DFT results

At the r2SCAN meta-GGA level, an In atom (bonded to 5 O and 1 H; to 6 O without the defect; 1.87 Å from the defect) at an O vacancy holding one H (charge -1; as H on metal; the missing O was bonded to 1 In, 1 Ga and 2 Zn; nearest metals Zn at 1.6 Å, Zn at 1.9 Å, Ga at 2.2 Å, In at 2.6 Å and Ga at 3.0 Å) in amorphous InGaZnO4 quenched at 3 K/ps (remark: such values missed their lab check, which had only other elements; a learned potential made the glass; metals trap two of the electrons, and in HSE06 such forms are almost never as stable as charge +1) shows a QCC C_Q for In-115 of -351 MHz and a quadrupole asymmetry parameter η of 0.77. At the r2SCAN with semicore states level, an In atom (bonded to 5 O at 2.09 to 2.31 Å) in a-InGaZnO (In:Ga:Zn = 3:1:2) (quenched structure 2, no defects) (remark: such values missed their lab check, which had only other elements; a learned potential made the glass) shows a QCC C_Q for In-115 of -225 MHz. At the LAK on r2SCAN geometries level, an In atom (with a share of the trapped electrons; neighbours O at 2.04, 2.18, 2.19 and 2.50 Å; nearest metal Ga at 2.94 Å; 4.62 Å from the defect) at an O vacancy holding one H (charge -1; as H on metal; the missing O was bonded to 2 In and 2 Ga; nearest metals In at 2.0 Å, In at 2.3 Å, Ga at 2.3 Å, Ga at 2.3 Å and In at 2.9 Å) in a-InGaZnO (In:Ga:Zn = 3:2:1) (remark: such values missed their lab check, which had only other elements; a learned potential made the glass; it may ionize in a larger cell; metals trap two of the electrons, and in HSE06 such forms are almost never as stable as charge +1) shows a QCC C_Q for In-115 of 269 MHz and a quadrupole asymmetry parameter η of 0.35. According to HSE06 on r2SCAN geometries, an In atom (bonded to 6 O at 2.14 to 2.30 Å) (the lower in coupling of 2 such) in a-InGaZnO (In:Ga:Zn = 4:1:1) (quenched structure 4, no defects) (remark: such values missed their lab check, which had only other elements; a learned potential made the glass; the sign means little, as η is near 1) has a QCC C_Q for In-115 of -105 MHz. At the HSE06 on r2SCAN geometries level, an In atom (bonded to 6 O; 2.89 Å from the defect) at an O vacancy holding two H (charge +2; as one H on metal and a hydroxyl; the missing O was bonded to 1 In, 1 Ga and 2 Zn; nearest metals In at 2.0 Å, Zn at 2.2 Å, Zn at 2.4 Å, Ga at 2.6 Å and Zn at 3.5 Å) in a-InGaZnO (In:Ga:Zn = 1:1:2) (remark: such values missed their lab check, which had only other elements; a learned potential made the glass; includes a lasting rearrangement of the glass) shows a QCC C_Q for In-115 of 235 MHz. According to r2SCAN meta-GGA, an In atom (bonded to 5 O; to 6 O without the defect; 2.41 Å from the defect) at an O vacancy (charge +2; the missing O was bonded to 3 In; nearest metals In at 2.1 Å, In at 2.4 Å, In at 2.5 Å, Ga at 3.1 Å and Zn at 3.5 Å) in a-InGaZnO (In:Ga:Zn = 5:1:3) (remark: such values missed their lab check, which had only other elements; a learned potential made the glass) has a QCC C_Q for In-115 of 225 MHz and a quadrupole asymmetry parameter η of 0.39. At the r2SCAN meta-GGA level, an In atom (bonded to 5 O at 2.06 to 2.29 Å) in amorphous oxide of In and Ga in the atomic ratio 1:1 (quenched structure 4, no defects) (remark: such values missed their lab check, which had only other elements; a learned potential made the glass) shows a QCC C_Q for In-115 of -245 MHz and a quadrupole asymmetry parameter η of 0.55. According to LAK on r2SCAN geometries, an In atom (bonded to 6 O at 2.14 to 2.30 Å) in In2O3 in the amorphous phase (quenched structure 1, no defects) (remark: such values missed their lab check, which had only other elements; a learned potential made the glass) has a QCC C_Q for In-115 of -167 MHz. According to r2SCAN with semicore states, an In atom (bonded to 4 O at 2.00 to 2.11 Å) (the lower in coupling of 2 such) in a-InGaZnO (In:Ga:Zn = 2:1:2) (quenched structure 1, no defects) (remark: such values missed their lab check, which had only other elements; a learned potential made the glass) has a QCC C_Q for In-115 of -272 MHz. At the LAK on r2SCAN geometries level, an In atom (neighbours O at 2.07, 2.07, 2.12, 2.18 and 2.34 Å; nearest metal In at 3.08 Å; 3.35 Å from the defect) at interstitial H (charge +1; as a hydroxyl; nearest metals Ga at 2.3 Å, In at 2.6 Å, In at 2.8 Å, In at 3.0 Å and In at 3.0 Å) in amorphous oxide of In and Ga in the atomic ratio 3:1 (remark: such values missed their lab check, which had only other elements; a learned potential made the glass) shows a QCC C_Q for In-115 of -176 MHz and a quadrupole asymmetry parameter η of 0.53. According to LAK on r2SCAN geometries, an In atom (bonded to 5 O; to 6 O without the defect; 2.33 Å from the defect) at an O vacancy (charge +2; the missing O was bonded to 2 In and 1 Zn; nearest metals In at 2.1 Å, Zn at 2.2 Å, In at 2.3 Å, Zn at 2.9 Å and In at 2.9 Å) in amorphous oxide of In and Zn in the atomic ratio 1:1 (remark: such values missed their lab check, which had only other elements; a learned potential made the glass) has a QCC C_Q for In-115 of 216 MHz. According to r2SCAN with semicore states, an In atom (bonded to 5 O at 2.06 to 2.27 Å) in amorphous In-Ga oxide (In:Ga = 2:1) (defect-free, quenched sample 1) (remark: such values missed their lab check, which had only other elements; a learned potential made the glass) has a QCC C_Q for In-115 of -295 MHz.